Simulation summary

Task: estimate the transition-state theory on r2SCAN+rVV10 with PBEsol's prefactor result for an isolated Sn adatom at the A-type step (square microfacet) of Pd(111) (remark: this method missed its lab check on barriers; the slab's magnetism may be an artefact; only a scale, as the barrier is under 3 kT).
Answer: rate per path of hopping on the terrace (250 °C) 1.2e+11 s⁻¹ and rate per path of hopping on the terrace (400 °C) 2.2e+11 s⁻¹